Calculated properties

According to r2SCAN+D3(BJ), VW3S4Te4 in Pm has a theoretical density of 7.893 g/cm3, an average distance from each atom to its closest neighbor of 2.492 Å, a lattice parameter a of 5.782 Å, a b of 3.342 Å, a cell parameter along the c axis of 13.52 Å and a cell angle beta (conventional cell) of 90.29 degrees.